{"formula": "GaKTe2", "sg": "I-42d, no. 122", "xc": "HSE06", "ΔHf [eV per atom]": -0.79}